r²SCAN predicts that the recoil ejection of Cl from the surface of Si0.5Ge0.5(100)-(2×1), with one H on each dimer atom, then modified (H replaced by Cl: 6.5 per nm²) (primary knock-on atom Cl in the topmost position, 1 Cl–Ge bond to the slab, directed along the normal toward vacuum, 1.22 nm² cell, 0 K) (remark: Bader's method divides the host's own bonds unreliably) has an average Bader charge on the bonded Ge neighbours prior to recoil of 0.40 e. rev-vdW-DF2//r2SCAN+rVV10 predicts that the removal of one surface atom as Cu(g) on initially bare Cu(100), after adsorbing 7.9 Br per nm² (1.01 nm² cell) (remark: not checked against measurements; an upper bound) has a removal energy at the easiest site found, with any ligands taken from the surface of 3.91 eV. DD-RSH-CAM predicts that La on Ge's site in cristobalite-like GeSe2 in I-42d (remark: less sure for a partly filled d or f shell; a charge may not be stable; this method missed its lab check) has a (+1/0) level relative to the valence band maximum of 0.93 eV, a (+1/0) level's depth below the conduction band minimum of 1.94 eV, a (0/−1) level relative to the valence band maximum of 1.02 eV and a (0/−1) level's depth below the conduction band minimum of 1.85 eV. r2SCAN+rVV10 predicts that ferroelectric t-BaTiO3(001) (P4mm) between (001)-oriented iridium plates with no voltage across them (16 cation planes thick, ending in TiO2 below and BaO above, fcc Ir strained to fit the film, abrupt single-domain model, polarized away from the top interface, at the interface that the polarization points toward) (remark: not checked against measurements) has a N_contacts/A for O(film)–Ir(electrode) of 12.7 per nm², a shortest O(film)–Ir(electrode) distance of 2.06 Å, a ⟨d⟩ of O(film)–Ir(electrode) contacts of 2.06 Å, a N_contacts/A for Ti(film)–Ir(electrode) of 25.4 per nm², a shortest Ti(film)–Ir(electrode) distance of 2.77 Å and a ⟨d⟩ of Ti(film)–Ir(electrode) contacts of 2.78 Å. LC-ωPBE predicts that a threefold-coordinated Si with two O and one Si neighbours and an unpaired dangling bond, near the SiO2/Si(110) interface (1.4 Å into the amorphous SiO2 from interface 1, total charge 0, reaction: Si• + HCl → Si-Cl + H) (remark: one path at one site in one model; not checked against measurements) has an EIS relative to neutral DB + HCl(g) of 0.65 eV, a relative energy of the transition state (zero: separated neutral dangling bond and HCl gas molecule) of 1.53 eV, a final-state energy on the reaction path, measured from the unreacted neutral dangling bond and isolated HCl of 0.46 eV and an E(separated products) − E(separated reactants) of 0.35 eV. transition-state theory on rev-vdW-DF2//r2SCAN+rVV10 predicts that the reaction Ru(tmm)(CO)3 → Ru(tmm)(CO)2* + CO* (Ru(tmm)(CO)3 = tricarbonyl(trimethylenemethane)ruthenium) at a full inhibitor layer of 3-hexyne (bound by hexyne → C6H9* + ½ H2; 3.2 per nm²), less one molecule per cell, on clean (0001) surface of ruthenium (in-plane cell area 1.57 nm², pressure of the gas 10 Pa) (remark: not checked against measurements; from a constrained structure, not a true saddle; the inhibitors move aside, over an unknown barrier; the top may be a constrained point on the way into the layer; with estimated vibrations) has an activation energy for reaction out of the adsorbed state from the Arrhenius equation at 250 °C of 1.43 eV, a log10(k/s⁻¹) from the adsorbed state at 250 °C of -0.9, a log10 of the backward rate constant (s⁻¹) at 250 °C of -14.1 and a log10 of the fraction of impinging molecules that react at 250 °C of -15.8. PBE0-D3(BJ)//ωB97X-D3(BJ) predicts that the Br⁻ + SiH2Br⁺ ion-pair channel of gas-phase SiH2Br2 under electron impact (remark: not checked against measurements) has a 0 K thermochemical limit for the reaction of 8.48 eV. r2SCAN+rVV10 gives a rearranged form of amorphous HfO2 with F, after adsorbing 6.7 HF per nm² (1.20 nm² cell) (remark: a rebuilt layer, which a real surface needn't reach; from a provisional projection; one patch of a glass that a learned potential made) an average O-Hf back-bond ICOHP before surface modification (bonds that stay intact, surface O that receives 1 added H) of -4.92 eV and a mean ICOHP per intact O–Hf back bond in the modified surface, surface O carrying 1 added H of -4.71 eV. r²SCAN gives interstitial O at the coincidence interface of B20 CoSi(001) with TiN(001) (one solute atom per 0.77 nm², matched at 4:9 surface cells, rotated by 0°, TiN strained by -2.4% and -2.4%) (remark: this method missed its lab check; an idealized interface, with no sites tried inside the TiN; may not be fully relaxed; the host has moments that may be an artifact; the interface was relaxed in a higher electronic state) a Rice-Wang change in work of separation per solute atom, solute on the CoSi fracture surface (negative if embrittling) of -0.57 eV and a ΔW_sep/A, solute on the CoSi fracture surface of -0.12 J/m^2. PBE0-D3(BJ)//ωB97X-D3(BJ) predicts that gaseous Ir(acac)(CO)2 (name: (acetylacetonato)dicarbonyliridium) (remark: not checked against measurements) has a first vertical ionization energy of 8.20 eV, an adiabatic IE of 8.03 eV, an EA_v of 0.31 eV, an EA (adiabatic) of 0.62 eV and a vertical detachment energy of the anion of 0.85 eV. HSE06 on r2SCAN+rVV10 geometries gives non-polar orthorhombic HfO2 (space group Pbcn) doped with 6.25 cat.% Al and charge-balanced by oxygen vacancies on 1.56% of oxygen sites (epitaxially strained to the (001) plane of the polar phase at 0% biaxial strain, in its own lowest-energy orientation, single Hf30Al2O63 SQS) (remark: not checked against measurements) a calculated band gap (counting any defect levels) of 5.53 eV. r²SCAN predicts that Al-terminated θ-CuAl2(001) under a thin melt-quenched Al2O3 layer (layer areal density 49 atoms/nm², average of 2 samples, 144 Å² in-plane cell) (remark: a learned potential made the layer) has an average length of the Al–Al bonds joining the added atoms to the substrate of 2.73 Å and a mean Al-O bond length between added atoms and substrate of 1.87 Å.